Calculations on a P atom (bonded to 3 H, and to Al of the surface) of intact adsorbed PH3 on clean α-Al2O3(0001) (surface coverage 0.73 nm⁻²) with PBEsol ΔSCF on r2SCAN+rVV10 geometries (remark: its lab check passed, but had no case like this) yield a P 2p3/2 binding energy (referenced to the vacuum level of the adsorbate-free surface, calibrated to one measured line) of 137.65 eV.